formula  space group  system  functional  remark  result
gadolinium niobate (001) surface  P2/c, no. 13  10.6 Å thick layer  GGA-PBEsol  -  net magnetic moment μ 1.17 μB/atom
HfCo$_2$ intermetallic  Fd-3m, no. 227  neutral Co-site vacancy (V$_\text{Co}$), 24-atom supercell, Hf-rich conditions  r²SCAN  doubtful: the cells may differ in a second way, such as a distortion that only some of them made, so their differences needn't come from the stated change  formation enthalpy 0.21 eV
AgCuNiSn intermetallic  Ama2, no. 40  -  SevenNet-l3i5 (machine-learned potential)  -  Voigt–Reuss–Hill shear modulus 21.26 GPa; Young's modulus E in the Hill approximation 59.77 GPa; isotropic Poisson ratio (VRH) 0.406; longitudinal acoustic velocity (polycrystalline average) 3.796 km/s; S-wave velocity of the polycrystalline material 1.514 km/s; Debye temperature from elastic constants 204.3 K
Co$_2$Ni$_3$As$_2$ (cobalt nickel arsenide)  -  film with its surfaces parallel to the (010) planes, about 11 Å thick, orientation given in the ordered crystal's axes, with manganese in place of the outermost cobalt  HSE  -  net magnetic moment μ 0.94 μB/atom
ordered Hf$_3$In$_{0.75}$Ga$_{0.25}$  P4/mmm, no. 123  substitutional Ti on the Hf site (Ti$_\text{Hf}$) (site 1 of 5), substitution level 1/24  r²SCAN  -  unit-cell parameter a 4.377 Å; c 17.47 Å; average distance from the dopant site to its 12 nearest neighbors 3.085 Å; per-atom volume change ΔV/V$_0$ -0.653 %
CrIr  P4/mmm  (110) surface, 5.6 Å film  r²SCAN  doubtful: the cells may be in different spin or electronic states, so their differences needn't come from the stated change  density of states within about 0.2 eV of the Fermi energy 1.090 states/eV per atom
Ge$_2$TeS$_2$  Cc, no. 9  neutral Te-site vacancy (V$_\text{Te}$), 30-atom supercell, referenced to the pure elements  r²SCAN  -  formation enthalpy 0.90 eV
CsCl-type RuSi  Pm-3m  Ti substituting for Si, 1 in 16  r2SCAN+SOC  -  substitution energy E$_{sub}$ -1.02 eV